DFT results

## CrCuAl (P4/nmm)
HISS results
density of states within about 0.4 eV of the Fermi level: 0.247 states/eV per atom

## Na₃BaCa₂Sb₂Bi (#38)
TASK results
hole mass (harmonic mean over directions): 0.466 m_e

## PdAuAg intermetallic, (100) slab, ~9 Å thick, indexed on the ordered crystal's axes
DFT-PBEsol results
work function: 5.1 eV

## zirconium selenide (ZrSe) (#63)
DFT-HSE06 results
bulk modulus: 130 GPa

## In₂Al₄P₃As₃ (#156), substitutional gallium on the indium site (GaIn) (next to 3 As and 1 P), substituted fraction x = 1/8
r2SCAN+D3(BJ)-ATM results
substitution energy: -0.4 eV

## Ga₈Te₃SeS₄ (#1), neutral selenium antisite on the tellurium site (SeTe) (site 1 of 3), 32-atom simulation cell, with respect to the elemental phases
rVV10 results
defect formation energy: -0.5 eV

## La₂Rh₂Au intermetallic (#127), neutral gold vacancy defect (VAu), 30-atom simulation cell
HSE12s results
density of states within about 0.4 eV of the Fermi level: 0.476 states/eV per atom

## Nb₂Ru intermetallic (#139), neutral niobium vacancy defect (VNb), 27-atom simulation cell
SOGGA results
remark: doubtful
density of states within about 0.4 eV of the Fermi level: 0.781 states/eV per atom

## Yb₃Pt₄ intermetallic (#148), substitutional gold on the platinum site (AuPt) (site 1 of 3), substituted fraction x = 1/16
DFT-r2SCAN results
remark: doubtful
substitution energy: 0.4 eV

## palladium copper arsenide (Pd₇CuAs₂) (#139)
PET-OMAD-S (machine-learned potential) results
volume: 15 Å³/atom

## FePdNi₆ intermetallic (#187)
DFT-PBEsol results
lattice constant a: 5.017 Å
lattice constant c: 4.074 Å

## titanium niobium aluminum carbide (TiNb₇Al₄C₄) (#156)
DFT-HSE06 results
energy of formation: -0.7 eV/atom

## MoMnFeAl intermetallic (#216)
MACE-MPA-0 (machine-learned potential) results
longitudinal speed of sound in a polycrystal: 6.262 km/s
transverse speed of sound in a polycrystal: 3.221 km/s
elastic Debye temperature: 460.1 K

## Rb₂TaF₂Br₄(110) surface (#12), thickness t = 5.9 Å
PET-MAD-S 1.6 (machine-learned potential) results
surface energy: 0.1 J/m2

## ruthenium iron silicide (RuFeSi) (#63), (100) surface plane, thickness t = 3.8 Å
rVV10+SOC results
remark: doubtful
density of states within about 0.2 eV of the Fermi level: 1.219 states/eV per atom

## InAl2Sb3 (Cc), (010) surface, 6.7 Å film
HLE17 results
electron affinity: 5.0 eV